formula  symmetry  system  method  remark  result
SiO2 on Si(110)  -  Si atom (bonded to 3 O at 1.61 to 1.64 Å and 1 Si at 2.43 Å; 1.3 Å from the defect's centre; 0.6 Å into the amorphous SiO2 from the interface) at an O vacancy (charge 0; 0.2 Å into the amorphous SiO2 from the interface) in a stack  r2SCAN ΔSCF on HSE06 geometries  atoms' shifts narrowly missed their lab check; one small model of the interface; the frozen core made Si's shifts 12% too large in test molecules  Si 2p chemical shift relative to the same atom in the absence of the defect -0.71 eV
amorphous InGaZnO4 (cooled at 270 K/ps)  -  In atom (neighbours O at 2.12, 2.25, 2.26, 2.28 and 2.30 Å; H at 1.90 Å; nearest metal Ga at 2.99 Å; 1.9 Å from the defect) at interstitial H (charge -1; as H on metal; nearest metals In at 1.9 Å, In at 1.9 Å, Zn at 2.9 Å, Ga at 3.1 Å and Zn at 3.7 Å)  HSE06 ΔSCF on r2SCAN geometries  not checked against measurements; a learned potential made the glass; usually not the lowest form at this charge; without the cell's charged background, about 0.2 eV higher per unit of positive charge  In 3d binding energy relative to the average for indium in the defect-free film 0.20 eV
adsorbed Ti(CH₃)Br₃ on the Al-terminated γ-TiAl(110) surface  -  -  optB88-vdW//rev-vdW-DF2  the same calculation in rev-vdW-DF2 missed its lab check  ΔE_form (ref. Ti(s), HBr(g), CH₄(g), H₂(g)) -5.58 eV
Σ3 (110) twist grain boundary in rock-salt HfN  -  -  r²SCAN  not checked against measurements  separation work with plain, relaxed crystal surfaces as the final state 3.58 J/m²; work of separation of the perfect crystal along the grain boundary planes 5.37 J/m²
wz-AlN with a cation-site Lu concentration of 8.33%  -  (0001) film at +3% biaxial strain, one quasi-random Al44Lu4N48 cell, uniform polarization reversal through the layered hexagonal structure  HSE06 on r2SCAN+rVV10 geometries  not checked against measurements  transition-state energy for polarization switching, relative to the initial polar state 200.2 meV per formula unit
outward migration of oxygen at the Ni/Si-terminated (111) surface of NiSi  -  axes b < a < c, 1.3 O atoms/nm², from its most stable site 2.15 to 4.3 Å deep to that up to 2.15 Å deep  RPBE + harmonic transition-state theory on rescaled rev-vdW-DF2 geometries and vibrations  not checked against measurements; a lower minimum on the inner side makes the barrier from there higher; rough, as the saddle is mainly a motion of other atoms; the saddle leads to a state with a displaced host atom  log₁₀(k/s⁻¹) at 200 °C 6.2; log₁₀(k/s⁻¹) at 300 °C 7.4; log₁₀(k/s⁻¹) at 400 °C 8.2
an adlayer of atomic O on Al/Ni-terminated NiAl(110)  -  0.94 nm² cell  optB88-vdW//rev-vdW-DF2  not checked against measurements; the surface itself rearranges; at best metastable in rev-vdW-DF2; may be far too high, as forms that rebuild the surface were set aside  adlayer formation energy per adsorbate at 14.9/nm², with gas-phase O₂ as the reference state -3.45 eV
clean MgO(100) surface  -  reaction Mg* + Hdmae(g) → Mg(dmae)* + H* (on O) (dmae = 2-dimethylaminoethoxide) at a top Mg atom (originally bonded to 5 O), 1.41 nm² cell  RPBE//r2SCAN+rVV10  not checked against measurements  reaction energy for uptake of the ligand 0.31 eV
[Au(H₂O)₄]³⁺ + NO₃⁻ ⇌ [Au(NO₃)(H₂O)₃]²⁺ + H₂O in water  -  ligand, in any protonation state: nitrate  ωB97M-V/C-PCM//B3LYP-D4 with no outer waters  the same calculation in ωB97M-V/SMD missed its lab check  log10 of the complex formation constant at 25 °C 20.6
gas-phase silylation reaction GeCl₄ + Si₂H₆ → GeCl₃SiH₃ + SiH₃Cl  -  -  ωB97X-D3(BJ)  -  S(products) − S(reactants) at 298 K and 1 bar 17.2 J/(mol K); zero-point energy correction to the reaction enthalpy 2.5 kJ mol⁻¹
elementary step SiBr₃Cl* + * → SiBr₃* + Cl* on tetragonal MoSi₂(112) with Si termination  -  -  r2SCAN+rVV10//rev-vdW-DF2  the same calculation in rev-vdW-DF2 missed its lab check  Ea from the adsorbed reactant 0.86 eV; ETS relative to the gas-phase reactant 0.31 eV
a-In–Ga–Zn–O with cation ratio In:Ga:Zn = 1:3:6  -  In atom (neighbours O at 2.05, 2.09, 2.13, 2.19 and 2.25 Å; nearest metal Ga at 3.07 Å), defect-free, quenched sample 2  r²SCAN  not checked against measurements; a learned potential made the glass  initial-state contribution to the In 1s binding energy shift from the average over In atoms in the defect-free film 0.22 eV
free pair of neutral cesium and lead atoms  -  lowest electronic state found, relative to the separate atoms  scalar-relativistic CCSD(T)  not checked against measurements  interaction potential at an internuclear distance of 0.45 Å 6652.5 eV; interaction potential at an internuclear distance of 0.5 Å 4849.7 eV; interaction potential at an internuclear distance of 0.6 Å 2720.0 eV; interaction potential at an internuclear distance of 0.7 Å 1593.3 eV; interaction potential at an internuclear distance of 0.8 Å 983.8 eV; interaction potential at an internuclear distance of 0.9 Å 622.9 eV
tetragonal Ta₄N₃  I4/mmm  Moᵢ migration, an ordered alloy  optB86b-vdW on r2SCAN geometries  not checked against measurements; a lower path may be missing  migration barrier in all three dimensions 2.63 eV; solution energy at the highest saddle point, relative to bulk Mo 10.63 eV
Si-I  -  defect pair of nickel in an interstitial position and a substitutional sulfur atom, net spin 0 μB at charge 0 and 1 μB at charge -1, in a metastable form at charge 0  HISS  it has rearranged away from the named sites; such values missed their lab check  emission linewidth at 0 K for electron capture by the 0 charge state 0.13 eV; FWHM at 0 K of the luminescence from hole capture by a centre of charge -1 0.13 eV
elementary step C₂H₂_ad → 2 CH_ad on Si-terminated NbSi₂(101̄2)  -  -  optB88-vdW//rev-vdW-DF2  the same calculation in rev-vdW-DF2 missed its lab check  Ea from the adsorbed reactant 0.82 eV; ETS relative to the gas-phase reactant -1.79 eV
polar orthorhombic Hf₀.₅Zr₀.₅O₂ (space group 29) with cation-site Ba at 9.38% and compensating O vacancies on 4.69% of the O sublattice  -  stress-free, one quasi-random Zr15Hf14Ba3O61 cell, single domain, axis 1 the long one and 3 along the polarization as counted from fluorite  r2SCAN+rVV10  a more distorted form of the stress-free polar phase is lower  piezoelectric tensor component e33 at fixed internal coordinates 0.45 C m⁻²; relaxed-ion minus clamped-ion piezoelectric constant e33 -2.33 C m⁻²; clamped-ion elastic constant C33 391 GPa
Ta  Im-3m  jump of one solute Ni atom into a neighboring Ta vacancy, 2.86 Å jump with fractional vector 0.5, 0.5, 0.5  r²SCAN  not checked against measurements  migration barrier 0.97 eV
HCHO(a) → HCO(a) + H(a) on the Ir(211) facet  -  -  rev-vdW-DF2  not checked against measurements  ΔEr (each adsorbed species calculated separately) -0.66 eV
SnO₂ (amorphous)  -  reaction Sn-O + HF → Sn-F + H-O of one molecule with one Sn-O bond, at one 2.25 Å bond picked as typical, with the attacked Sn bonded to 6 O, and the leaving O to 3 Sn at angles of 106° and 118° to the bond, in the product  r2SCAN+rVV10  a learned potential made the glass; other bonds change too; the molecule splits at another bond first  attacked-Sn Bader charge 2.52 e; q_Bader(leaving O) -1.33 e; net atomic charge of the molecule's F from Bader analysis -0.78 e; Bader charge q(H) of the transferred atom 0.68 e
wurtzite CdS  -  substitutional arsenic on the sulfur site, with the pure elements as reservoirs  rev-vdW-DF2 with HSE06 band edges  not checked against measurements  E_form (EF at midgap) 2.41 eV; lowest-formation-energy charge state at midgap -1 e
surface reaction RuO₂_ads → RuO_ads + O_ads on Ru(0001) with 3.9 × 10¹⁴ cm⁻² of preadsorbed C  -  1.02 nm² cell  r2SCAN+rVV10//rev-vdW-DF2  the same calculation in rev-vdW-DF2 missed its lab check on clean surfaces' barriers; the layer rearranges into a higher form than its reference, and a lower one may exist; the search may have missed a lower arrangement of the layer  reverse Ea relative to isolated adsorbed products 0.44 eV
2H-AlN  -  substitutional germanium on the nitrogen site, charge +2, spin 3/2, about C3v symmetry, nucleus: Ge with 4 Al at 2.40 to 2.44 Å, part of the defect and with the most spin  HSE06  -  CQ(⁷³Ge) 9.63 MHz; quadrupole asymmetry parameter 0.00; net spin within the atom's Voronoi cell 1.418 electrons; l = 0 projected spin population in the atom's PAW sphere 0.027 electrons; p contribution to the site's PAW-sphere spin magnetisation 0.941 electrons; d contribution to the site's PAW-sphere spin magnetisation 0.007 electrons
AlAs  F-43m  Frank partial of vacancy type, Burgers vector 1/3⟨111⟩, line along ⟨110⟩, fault plane (111), lowest core structure found, dipole array with cores 17 Å apart  dielectric-dependent r2SCAN hybrid on r2SCAN geometries  the same calculation in HSE06 missed its lab check  HOMO position above bulk Ev, both cores considered, bulk bandgap 2.35 eV 0.58 eV; lowest unoccupied state above the bulk valence band maximum, over both dislocation cores, for a bulk band gap of 2.35 eV 2.04 eV